PdNa2H6 (Fm-3m) was studied in r²SCAN, where its electron band mass equals 0.44 m0.
Within r²SCAN, AuCo4Nb (F-43m) is found to have an unscreened Drude plasma energy of 3.10 eV, a plasmonic figure of merit −ε′/ε″ at 633 nm of 0.10, a solar absorptance α_s (opaque) of 39 %, a light transmittance τ_v of a 10 nm layer of 19 % and an average interband ε₂ between 800 and 2500 nm of 49.
Within r²SCAN, Fe4MnVSi2 (R-3m) is found to have an optical absorption per unit volume of a small spherical particle in water between 400 and 700 nm of 6.3 μm²/μm³ and an optical absorption per unit volume of a small spherical particle in water between 700 and 1350 nm of 2.2 μm²/μm³.
In6Ga2Sn (C2/m) was studied in r²SCAN, where its average volume of indium atoms by Bader partitioning equals 26.0 Å3, its average volume of gallium atoms by Bader partitioning equals 21.1 Å3 and its average volume of tin atoms by Bader partitioning equals 28.7 Å3.
Within HSE06, MnLiCs2S4 (Fddd) is found to have a calculated band gap E_g of 1.89 eV.
AgYSrS3 (Cmcm) was studied in r²SCAN shifted to the HSE06 gap, where its refractive index in the long-wavelength limit equals 2.41, its electronic contribution to the dielectric constant equals 5.79, its real refractive index (589 nm) equals 2.54, its optical anisotropy Δn in the long-wavelength limit equals 0.047, its Δn(589 nm) equals 0.055 and its Abbe no. equals 13.
Within r²SCAN+rVV10, NaSb (P21/c) is found to have an effective mass of holes at 13° to the c-axis of 0.56 m0, a b-axis hole effective mass of 0.65 m0 and a hole mass 13° off the bc-plane normal of 2.6 m0.
Ir4Zr3 (R-3) was studied in r²SCAN, where its distance between the nearest zirconium and iridium atoms equals 2.68 angstrom and its d_NN(Ir–Ir) equals 2.79 angstrom.
Within r²SCAN, SnAg3Ca2 (Fmmm) is found to have an unscreened Drude plasma energy of 3.90 eV, a minimum unscreened plasma energy over polarizations of 3.45 eV, a first (lowest) plasmon energy of 10.51 eV, a plasmonic figure of merit −ε′/ε″ at 633 nm of 0.55, a solar absorptance α_s (opaque) of 35 % and a light transmittance τ_v of a 10 nm layer of 36 %.
YLa5N5 (C2/m) was studied in r²SCAN, where its number of 5d electrons per lanthanum atom in filled states equals 1.6, its centroid of the occupied La 5d PDOS (E_F = 0) equals -2.40 eV, its number of 4f electrons per lanthanum atom in filled states equals 0.2, its centroid of the occupied La 4f PDOS (E_F = 0) equals -2.19 eV, its number of 4d electrons per yttrium atom in filled states equals 1.4 and its centroid of the occupied Y 4d PDOS (E_F = 0) equals -2.61 eV.
Within r²SCAN, ZnCuBaF7 (P21/c) is found to have an E(VB) − E(VB−1) in the spin channel of the valence-band maximum of 0.00 eV.
ZnV (Cmme) was studied in r²SCAN, where its DOS(E_F) equals 0.49 per eV per atom.
Within r²SCAN+U, TlCuHg2F8 (P-1) is found to have a DOS(E_F) of 0.051 per eV per atom.
Sc5Ir2 (C2/c) was studied in r²SCAN, where its distance between the nearest scandium and iridium atoms equals 2.59 angstrom.
Within r²SCAN+rVV10, K6SnI8 (Fm-3m) is found to have a valence-band separation E_v1 − E_v2 of 0.91 eV.
Within r²SCAN+rVV10, C8H11BO4 (P-1) is found to have a number of 2p electrons per oxygen atom in filled states of 4.5 and a normalized first moment of the occupied O 2p projected density of states about the VBM of -4.71 eV.
CrAuS4 (P2/m) was studied in r²SCAN, where its stiffness matrix element C44 equals 44.2 GPa, its stiffness matrix element C55 equals 30.4 GPa, its stiffness matrix element C66 equals 42.2 GPa, its stiffness matrix element C15 equals 3.8 GPa, its stiffness matrix element C25 equals -20.2 GPa and its stiffness matrix element C35 equals -10.9 GPa.
Within r²SCAN+rVV10, C18H14N2O4 (P-1) is found to have an n-type DOS effective mass of 13 m0, an effective density of states for electrons at room temperature of 1.2e+21 cm^-3, an energy difference between the first and second conduction bands of 0.35 eV, a hole effective mass of 6.0 m0, a hole DOS mass m_dh of 7.7 m0 and a valence-band effective DOS at room temperature of 5.3e+20 cm^-3.
SnGa2ZnBa (Imm2) was studied in r²SCAN, where its enthalpy of formation equals -0.45 eV atom⁻¹.
Within r²SCAN, the Mössbauer signal from 119Sn nuclei in Sn3Au7Gd3 (P63/m) is found to have a mean IS (vs. CaSnO3 or SnO2) of 1.85 mm/s.
Within r²SCAN, Ho2OsGe2 (C2/m) is found to have a ρλ along the worst axis of 44.7 ×10⁻¹⁶ Ω m².
Within HSE06, NiCaOTe (P21/m) is found to have a calculated band gap E_g of 1.34 eV.
Within r²SCAN, Sn2PtLa2 (C2/m) is found to have a stiffness matrix element C11 of 120 GPa, a stiffness matrix element C12 of 52.3 GPa, a stiffness matrix element C13 of 39.4 GPa, a stiffness matrix element C22 of 123 GPa, a stiffness matrix element C23 of 59.9 GPa and a stiffness matrix element C33 of 124 GPa.
Within HSE06, AgNbO3 (R3c) is found to have a calculated band gap E_g of 3.49 eV. When AgNbO3 (phase not stated) is measured, the band gap is 2.9 eV.
Within r²SCAN, Au5Zr (C2/m) is found to have a d_NN(Au–Au) of 2.84 angstrom and a distance between the nearest zirconium and gold atoms of 2.90 angstrom.
V2FeAg2KO8 (P-3) was studied in r²SCAN+U shifted to the HSE06 gap, where its refractive index in the long-wavelength limit equals 2.16, its electronic contribution to the dielectric constant equals 4.66, its real refractive index (589 nm) equals 2.26, its optical anisotropy Δn in the long-wavelength limit equals 0.057, its Δn(589 nm) equals 0.057 and its Abbe no. equals 14.
Within r²SCAN, Co2Ti2La (I4/mmm) is found to have a lightness in the CIE L*a*b* color space of 81, a colour parameter a* of -2, a CIELAB b* of 0.00 and a chroma (C*_ab) of 2.
Within r²SCAN, NbSrNa5P4 (Cc) is found to have an energy above the convex hull of 0.0 meV/atom, an E_coh per atom of 3.24 eV atom⁻¹ and a ρ of 2.53 g/cm^3.
Ag3NiMg4 (P4/mmm) was studied in r²SCAN, where its optical absorption per unit volume of a small spherical particle in water between 400 and 700 nm equals 14 μm²/μm³ and its optical absorption per unit volume of a small spherical particle in water between 700 and 1350 nm equals 3.6 μm²/μm³.
Within r²SCAN, Co2MoNb2Ta (Fmm2) is found to have a B_0 of 234 GPa.
C7H5AgN2 (P21/c) was studied in r²SCAN+rVV10, where its n-type DOS effective mass equals 5.6 m0, its effective density of states for electrons at room temperature equals 3.3e+20 cm^-3, its energy difference between the first and second conduction bands equals 0.00 eV, its hole effective mass equals 1.9 m0, its hole DOS mass m_dh equals 2.6 m0 and its valence-band effective DOS at room temperature equals 1e+20 cm^-3.
Within r²SCAN, PtCo3 (Pmmm) is found to have an enthalpy of formation of -0.06 eV atom⁻¹.